Calculated properties

HfAu (Pmma)
functional: PET-OMat-S (machine-learned potential)
formation energy per atom: -0.46 eV per atom

Hf2SeS (Imma)
functional: HSE06
formation energy per atom: -1.28 eV per atom

BaVF6 (R-3m)
functional: HSE06
formation energy per atom: -3.56 eV per atom

RbKP2F8 (C2)
functional: r²SCAN
formation energy per atom: -2.66 eV per atom

Mg2AgInTe4 (I-42m)
functional: PBEsol
formation energy per atom: -0.51 eV per atom

ZrCuSn (P63/mmc)
functional: r²SCAN
formation energy per atom: -0.41 eV per atom

Nb2CrMn (Fm-3m)
functional: PBEsol
formation energy per atom: -0.05 eV per atom

InCu2PSe4 (I-42m)
functional: PBEsol
formation energy per atom: -0.10 eV per atom

W2PtPd3 (Pmm2)
functional: PET-MAD-S 1.6 (machine-learned potential)
formation energy per atom: -0.12 eV per atom

Y4Al3N7 (R3m)
functional: PBEsol
formation energy per atom: -1.40 eV per atom

Mg2Hf2AsP3 (Pm)
functional: r²SCAN
formation energy per atom: -1.03 eV per atom

Fe3MnB2 (Fmm2)
functional: SevenNet-l3i5 (machine-learned potential)
formation energy per atom: -0.36 eV per atom

LiNbCu4 (F-43m)
functional: PBEsol
formation energy per atom: 0.13 eV per atom

NaGaGeSe3S (P1)
functional: PBEsol
formation energy per atom: -0.60 eV per atom

Ga4PAs2Sb (P-42m)
functional: PBEsol
formation energy per atom: -0.25 eV per atom

Ti2InN (P63/mmc)
functional: PBEsol
formation energy per atom: -1.22 eV per atom

CsNaSe (P-6m2)
functional: SCAN
formation energy per atom: -1.21 eV per atom

Y3Pd2Zn (P4/mmm)
functional: r2SCAN+SOC
formation energy per atom: -0.74 eV per atom

La3As2Sb (P-3m1)
functional: vdW-DF3-opt2
formation energy per atom: -1.47 eV per atom

Sc2CF2 (P-3m1)
functional: HSE06
formation energy per atom: -2.64 eV per atom

RbPbIrH6 (P3m1)
functional: PET-OMat-S (machine-learned potential)
formation energy per atom: -0.17 eV per atom

PbSn4S5 (R-3m)
functional: rSCAN
remark: doubtful: it includes the strain energy of another functional's geometry
formation energy per atom: -0.45 eV per atom

PdPtSi (F-43m)
functional: HSE06
formation energy per atom: -0.82 eV per atom

Ru3Ni (P-6m2)
functional: PET-OMat-S (machine-learned potential)
formation energy per atom: 0.07 eV per atom